Simulation summary

Task: estimate the isotropic Eliashberg theory in r²SCAN result for AgCu₇ (space group Pmmm).
Answer: Tc (isotropic Migdal–Eliashberg) 0.0 K